First-principles data

1. monoclinic HfO2, tantalum incorporated on the hafnium sublattice complexed with lutetium incorporated on the hafnium sublattice, charge +1, spin 1/2, about C1 symmetry, nucleus: O with 1 Ta at 1.91 Å, 1 Hf at 2.19 Å and 1 Lu at 2.20 Å, 2.85 Å from the atom with the most spin: hybrid DFT (HSE06) ¹⁷O Fermi contact term -5.52 MHz, axial component of the ¹⁷O hyperfine tensor, (A∥ − A_iso)/2 -4.58 MHz, e²qQ/h for ¹⁷O 1.02 MHz, η_EFG 0.65, net unpaired spin inside the atomic Voronoi polyhedron 0.025 electrons, s contribution to the site's PAW-sphere spin magnetisation 0.001 electrons
2. Hf0.5Zr0.5O2 (polar orthorhombic Pca2₁) doped with Al on 12.5% of the cation sublattice and charge-balanced by vacancies on 3.12% of O sites, clamped to the polar phase's (001) plane at -2% biaxial strain, in its own lowest orientation, one quasi-random Hf14Zr14Al4O62 cell: r2SCAN+rVV10 (remark: not checked against measurements) shortest axis of the pseudocubic unit cell 4.897 Å, b_pc (a_pc ≤ b_pc ≤ c_pc) 5.124 Å, long-axis lattice parameter of the pseudocubic cell 5.226 Å
3. adsorbed AlH(CH3)2 on Al3Sc(111) (mixed Al/Sc termination, CH3 precoverage 8.6 nm⁻²), 1.16 nm² cell: r2SCAN+rVV10//rev-vdW-DF2 (remark: the same calculation in rev-vdW-DF2 missed its lab check on clean surfaces; an adsorbed state may be short-lived; it binds differently on the clean surface) adsorption energy difference from the bare surface (positive if weaker) 1.21 eV
4. α-Bi2Te3, erbium incorporated on the bismuth sublattice, with the pure elements as reservoirs: hybrid DFT (HSE06) (remark: the guest's 4f shell is frozen; not checked against measurements) formation energy for E_F in the middle of the band gap -3.32 eV, most stable charge state with the Fermi level at midgap 0.00 e, E_form at the VBM (q = 0) -3.32 eV
5. reaction Al(N(CH3)2)(iPr-amd)* → Al(N(CH3)2)* + iPr-amd* on Al-terminated NiAl(100), iPr-amd: N,N'-diisopropylacetamidinate: harmonic transition-state theory on optB88-vdW//rev-vdW-DF2 (remark: the same calculation in rev-vdW-DF2 missed its lab check on barriers) log10 of the forward rate constant in s⁻¹ at 200 °C 7.4, log10 of the forward rate constant in s⁻¹ at 300 °C 8.5, log10 of the forward rate constant in s⁻¹ at 400 °C 9.2, base-10 logarithm of the per-site reverse rate constant in s⁻¹ at 300 °C and unit coverages 4.2
6. a-In-Zn-O (cation ratio In:Zn = 2:1), O atom (bonded to 3 In and 1 Zn; 3.25 Å from the defect) at interstitial H (charge +1; as a hydroxyl; nearest metals Zn at 2.4 Å, In at 2.6 Å, In at 2.7 Å, In at 2.7 Å and Zn at 3.0 Å): DFT (r2SCAN) (remark: not checked against measurements; a learned potential made the glass; includes a lasting rearrangement of the glass; without the cell's charged background, about 0.2 eV higher per unit of positive charge; with the core hole its sign may differ) ΔE_B(O 1s, initial state) with respect to the pristine-film O average -0.30 eV, initial-state O 1s core-level shift (CLS) from the same atom's binding energy in the pristine structure 0.06 eV
7. scission by HF(aq) with HCl(aq) of the Si–N bond in the Si(NH2)(OH)2-NH2 cluster model of SiN_x, 3 further explicit waters, etchant at 1 mol/L, its parts already together, associative path: ωB97M-V/C-PCM//B3LYP-D4 (remark: this method missed its lab check) G_rel of the 3rd intermediate (adduct, T = 25 °C, zero at isolated reactants) -126.4 kJ mol⁻¹, free energy of the Si–N bond-breaking transition state TS4 relative to the isolated reactants at 25 °C -85.1 kJ mol⁻¹, free energy of the product complex with respect to the isolated reactants at 25 °C -156.0 kJ mol⁻¹
8. 3C polytype of SiC (F-43m) with cadmium substituting for 3.12% of the carbon at a dopant density of 1.5×10²¹ cm⁻³, periodic array of neutral dopants, at the undoped r2SCAN lattice, no spin-orbit coupling: DFT (r2SCAN) (remark: not checked against measurements; its carriers are neither clearly free nor bound) calculated mean energy of the majority-spin Cd p level in the gap above the valence band edge 1.81 eV, calculated lower edge of the majority-spin Cd p in-gap level relative to the valence band maximum 1.42 eV, calculated E_top of the majority-spin Cd p gap level − E_VBM 2.13 eV, fractional occupation of the in-gap Cd p level in the majority spin channel 100 %, share on Cd of the majority-spin Cd p level in the gap 28 %
9. ordered Mg0.75Cd0.25Te (space group P-43m, #215), hafnium incorporated on the cadmium sublattice, an ordered alloy: hybrid DFT (HSE06) no-phonon line energy for hole trapping by the defect in charge state +1 1.38 eV, reorganization energy for hole capture by the q = +1 defect 0.31 eV, ⟨ħω⟩ (h⁺ capture, initial q = +1) 26 meV, lower bound to the Huang-Rhys S factor for hole capture at a centre in charge state +1 11.8, classical NMP hole-capture barrier (initial charge state +1) 0.95 eV, E_em (radiative h⁺ capture, initial charge +1) 1.08 eV
10. wurtzite GaN (space group P63mc), Mo on Ga's site, charge +2, spin 1/2, about Cs symmetry, nucleus: Mo with 4 N at 1.90 to 1.93 Å, part of the defect and with the most spin: DD-PBE0 on HSE06 geometries net unpaired spin inside the atomic Voronoi polyhedron 0.743 electrons
11. reaction MoCp(CO)2(NO)(g) + 4 H2(g) → Mo(s) + HCN(g) + 3 CO(g) + 3 CH4(g): optB88-vdW//rev-vdW-DF2 (remark: this method missed its lab check, putting depositions too far uphill) reaction energy (electronic) -0.43 eV, free energy change of the reaction at 200 °C, 1 bar of each gas -1.88 eV, free energy change of the reaction at 300 °C, 1 bar of each gas -2.25 eV, free energy change of the reaction at 400 °C, 1 bar of each gas -2.61 eV
12. Al1 N2 Ti1 (space group I41/amd, #141), chlorine at an interstitial site, another low site, Cl takes a site of N and pushes that atom out, Cl next to 3 Al and 3 Ti and 5 N, host N displaced off the lattice sites, 0.24 Å from the nearest ideal N site: DFT (r2SCAN) closest Cl-Al contact 2.19 Å, closest Cl-Ti contact 2.29 Å, closest Cl-N contact 2.32 Å
13. the reaction O3* → O2* + O* on Ir(111) precovered with 1.9 acac per nm², 1.61 nm² cell, acac: acetylacetonate: RPBE//rev-vdW-DF2 (remark: no saddle was found on the path) E_a,app along the proposed path (gas-phase reactant as reference) -1.89 eV
14. Ti (space group P63/mmc, #194), helium at an interstitial site, another low site, He next to 4 Ti, 1.65 Å from the nearest ideal Ti site: DFT (r2SCAN) partial charge on helium from Bader analysis -0.24 e, He Bader volume 4.6 Å^3
15. Si:Hf0.75Zr0.25O2 in the antipolar Pbca phase, 6.25 cation% Si, stress-free, one quasi-random Hf23Zr7Si2O64 cell: r2SCAN+rVV10 mean Si charge state from Bader partitioning, positive for electron loss 3.27 e, mean Hf charge state from Bader partitioning, positive for electron loss 2.73 e, mean Zr charge state from Bader partitioning, positive for electron loss 2.69 e, mean O charge state from Bader partitioning, positive for electron loss -1.38 e
16. short-circuited TiN(111)/ZrO2(001)/TiN(111) capacitor with a polar Pca2_1 film and Ti-terminated electrodes, 8 cation planes thick, rock-salt TiN strained to fit the film, abrupt single-domain model, polarization counted from cubic fluorite, with 1/2 O removed and 1/2 N added for each outermost cation at its top interface, at the bottom electrode: PBEsol with a finer k-mesh on r2SCAN+rVV10 geometries (remark: the same calculation in r2SCAN+rVV10 missed its lab check; a band edge is near the Fermi level in r2SCAN+rVV10, so carriers may spill into the film; electrons in the film probably pin an interface's barrier; includes any change in the interface's bonding) Φ_n(P away from electrode) − Φ_n(P toward electrode) 0.49 eV
17. AlN(0001) with a 3:4 ratio of adsorbed F to top-layer Al, Zr atom (bonded to 4 Cl, and to 2 F of the surface) of intact adsorbed ZrCl4, coverage 1.00 per nm²: HSE06 ΔSCF on r2SCAN+rVV10 geometries (remark: its lab check passed, but had no case like this; the slab has an unscreened polarization field; the slab's own field lowers the top's lines by roughly 0.55 eV against the substrate's; its calibration, in a metal, may not carry over; a bond of the surface opens; less sure for a transition metal in a compound) Zr 3d5/2 binding energy (referenced to the vacuum level of the adsorbate-free surface, calibrated to one measured line) 189.27 eV
18. 4H-SiC (space group P63mc, #186), magnesium incorporated on the silicon sublattice complexed with boron incorporated on the carbon sublattice, on the quasi-cubic site of C and the quasi-cubic site of Si, net spin 2 μB at charge +1 and 1 μB at charge 0, in a metastable form at charge 0: DD-r2SCAN + one-dimensional multiphonon theory with HSE06 coupling (remark: one charge is never the lowest (negative U); from an extrapolated curve; other routes probably dominate; such values missed their lab check badly, and real capture can be far faster) direct multiphonon-emission cross section for conduction-band electron capture at 300 K, q = +1 4e-17 cm²
19. gas-phase dissociation Co(CO)(NO)(py) → Co(CO)(py) + NO, py: pyridine: ωB97M-V//ωB97X-D3(BJ) (remark: not checked against measurements; spin-contaminated) bond dissociation energy (BDE) at 0 K 1.59 eV
20. zinc-blende SiGe (space group F-43m), Tc on Si's site, an ordered alloy, charge 0, spin 1/2, about D2d symmetry, nucleus: Si with 4 Ge at 2.40 to 2.41 Å, 3.93 Å from the atom with the most spin, mean of 8 alike: r2SCAN on HSE06 geometries (remark: the isotropic part lacks core polarization) ²⁹Si a_iso -1.22 MHz, ²⁹Si anisotropic hyperfine parameter b (with A∥ = a + 2b) -0.52 MHz
21. AlN (P63mc) at a doping level of 1.3×10²¹ cm⁻³ (2.78% substitution of Al by Pb), periodic array of neutral dopants, at the undoped r2SCAN lattice, no spin-orbit coupling: TASK on r2SCAN geometries (remark: not checked against measurements) calculated mean energy of the majority-spin Pb s level in the gap above the valence band edge 2.82 eV, calculated lowest energy of the majority-spin Pb s-like state in the forbidden gap, measured from the valence-band maximum 2.66 eV, calculated top of the majority-spin Pb s level in the gap above the valence band edge 2.91 eV, fractional occupation of the majority-spin Pb s level within the gap 100 %, localisation on Pb of the majority-spin Pb s defect level in the gap 35 %
22. a bilayer of GaSe-type GaInS2 (S-Ga-In-S from the bottom) on ZrS2 in AbC AbbA stacking, sites lettered from the bottom, anions in capitals, strained to a common lattice: HSE06 on r2SCAN+rVV10 geometries (remark: not checked against measurements) VBM relative to the vacuum level above (at 0.21 of the way from Γ to K) -7.072 eV, layer-projected weight of the valence band maximum (VBM) on layer 1 from the bottom 12 %, layer-projected weight of the valence band maximum (VBM) on layer 2 from the bottom 88 %, CBM at M vs. vacuum (top surface) -5.531 eV, layer-projected weight of the conduction band minimum (CBM) on layer 1 from the bottom 99 %, layer-projected weight of the conduction band minimum (CBM) on layer 2 from the bottom 1 %
23. an α-In2Se3-type monolayer of In2Se2Te (Se-In-Se-In-Te from the bottom), relaxed from a polar start, fourfold metal below and sixfold above: PBEsol with spin-orbit coupling (remark: not checked against measurements; rough, as the gap is nearly or fully closed) top of the valence band at 0.14 of the distance from Γ to M referred to the vacuum level above -5.154 eV, CBM at 0.12 of Γ→K vs. vacuum (top surface) -5.092 eV
24. the reactant complex of the gas-phase protolysis TaBr5 + CH3CH(CH3)OH → Ta(CH3CH(CH3)O)Br4 + HBr, singlet: ωB97X-D3(BJ) entropy relative to the separated reactants at 298 K and 1 bar -166.6 J/(mol K), net charge of the first reactant fragment from Hirshfeld population analysis -0.24 e
25. a 3-atom W cluster on bare C54-TiSi2(001): r2SCAN+rVV10 (remark: the thin slab distorts; the surface is metastable, as it has a lower form; this method missed its lab check; reactions weren't searched for, so a lower one may exist) energy of the surface-bond-breaking configuration relative to the lowest-energy intact configuration -3.28 eV
26. H3PO4 attack on a Si(OSiH3)2(OCH3)-OSiH3 cluster representing SiO2 with Si–O bond rupture in aqueous medium, 3 further explicit waters, etchant at 1 mol/L, a second alternative to the lowest path found, associative path: ωB97M-V/SMD//B3LYP-D4 (remark: this method missed its lab check) effective activation Gibbs energy at 25 °C (maximum rise above the lowest preceding minimum, reactants included) 79.8 kJ mol⁻¹
27. surface reaction SiClI2_ads → SiClI_ads + I_ads on NiSi(010) terminated by both Ni and Si atoms (axis convention b < a < c): r2SCAN+rVV10//rev-vdW-DF2 (remark: not checked against measurements) surface reaction energy ΔE, each adsorbate in its own cell -1.07 eV
28. dissociation of adsorbed HCOOH into CHOH* and O* on Ru(0001) bearing 1.3 hexafluoroacetylacetonate per nm², 1.59 nm² cell, hfac: hexafluoroacetylacetonate: RPBE//rev-vdW-DF2 (remark: any barrier to entering the layer is left out) transition-state energy relative to the gas-phase reactant 0.79 eV
29. MgO (space group Fm-3m), Pd on Mg's site, charge +2: PBEsol (partly with r2SCAN force constants) + T-matrix (remark: not checked against measurements; the defect's scattering is probably a little low; a charged defect's resonance can depend on the cell's size) lowest-lying phonon scattering resonance frequency, phase-shift derived, sharp or broad 11 THz
30. bare Si(111), with adatoms and rest atoms (2×2), surface Si atom (bonded to 3 Si, and to Cl of the adsorbate; 1.2 Å below the adsorbate-free surface's top heavy atom) beside reacted MoO2Cl2 (split into ClMoO2 (on Si) and Cl (on Si)), coverage 0.65 per nm²: PBEsol ΔSCF on r2SCAN+rVV10 geometries (remark: its lab check passed, but had no case like this; the real surface's full reconstruction is left out; other products may be lower; less sure, as electrons probably drifted into a level that the hole pulls down) Si 2p3/2 binding energy (referenced to the vacuum level of the adsorbate-free surface, calibrated to one measured line) 105.00 eV, Si 2p3/2 CLS relative to the substrate component 0.77 eV
31. N2 Ta1 Ti1 (space group I41/amd, #141), silicon incorporated on the tantalum sublattice, an ordered alloy: DFT (r2SCAN) partial charge on silicon from Bader analysis 3.05 e, Si site moment, m(Si) 0 Bohr magnetons, relaxation volume -4.5 Å^3, closest Si-N contact 1.88 Å
32. wurtzite ZnO (space group P63mc), interstitial S, in the lowest form on its migration path: hybrid DFT (HSE06) (remark: a rival form or path lies close; not checked against measurements) algebraically smallest eigenvalue of P_ij, the elastic dipole tensor, in the +2 charge state with E_F at the valence-band edge (positive if the crystal expands) 22.3 eV, elastic dipole P_mid (intermediate eigenvalue, positive for outward expansion of the crystal), charge +2, E_F = VBM 25.8 eV, largest principal value of the elastic dipole tensor in charge state +2 with the Fermi level at the VBM (positive for lattice expansion) 31.1 eV